{"formula": "amorphous SiO2 with one OH group to six Si (modelled as Si36O75H6)", "case": "reaction Si-OH + CH3OH → Si-OCH3 + H2O of one molecule with one Si-OH bond, at one 1.61 Å bond picked for a low transition state, with the attacked Si bonded to 4 O, and the leaving O to 1 H and 1 Si at an angle of 121° to the bond, at the transition state", "xc": "r²SCAN+rVV10", "remark": "the glass is a bond-switching model; the highest of 2 saddles", "imaginary frequency (rest of the glass fixed) [cm⁻¹]": 984, "distance between the attacked Si and the leaving O [Å]": 1.76, "internuclear distance r between the attacked silicon and the oxygen of the attacking molecule [Å]": 1.82, "O(molecule)–H(transferred) distance [Å]": 1.30, "distance between the leaving O and the transferred H [Å]": 1.15}
{"formula": "bimolecular gas-phase exchange RhCl(PF3)2 + SiH2I2 → RhI(PF3)2 + SiH2ClI", "xc": "PW6B95-D3(BJ)//ωB97X-D3(BJ)", "remark": "not checked against measurements; the saddle lies below the separated products", "activation enthalpy at 298 K relative to the separated reactants on the singlet surface [kJ/mol]": -65.5}